{"compound": "SiHCl3/α-cristobalite SiO2(101) with 4.9 Si–CH3 nm⁻²", "system": "molecularly adsorbed at 0.61 per nm²", "method": "r2SCAN+rVV10", "closest-contact distance between adsorbate H and surface O atoms not bonded to each other [angstrom]": 2.60, "largest change in Si–Cl bond distance upon adsorption [angstrom]": 0.006, "largest change in Si–H bond distance upon adsorption [angstrom]": -0.004}
{"compound": "SiMe3(NHSiMe3) adsorbed on bare α-MoO3(010)", "system": "molecularly adsorbed at 0.77 per nm²", "method": "r2SCAN+rVV10", "remark": "the gap nearly closes, so it's sensitive to the cell and method", "closest-contact distance between adsorbate H and surface O atoms not bonded to each other [angstrom]": 2.54}
{"compound": "GeMe4 adsorbed on hydroxylated α-Al2O3(0001), with 15.3 bridging OH per nm²", "system": "molecularly adsorbed at 0.73 per nm²", "method": "r2SCAN+rVV10", "closest-contact distance between adsorbate H and surface O atoms not bonded to each other [angstrom]": 2.37}